{"formula": "(100)-oriented Au₅MgSr surface", "sg": "I4̄m2", "case": "7.1 Å thick", "xc": "DFT-PBEsol", "surface energy [J/m2]": 1.0}